Computed values

an N dangling bond (backed by two Si) with S in place of the N near the interface of nitrided SiO2 on Si0.75Ge0.25(110) strained to Si, 0.2 Å into the Si0.75Ge0.25 from interface 2 / HISS (remark: one site in one model; the defect moves or rebonds away from this site; not checked against measurements) / passivation reaction energy (negative if exothermic) exchanging atoms with orthorhombic S8 and N2 molecules (Fermi level at mid-gap of Si0.75Ge0.25) 0.03 eV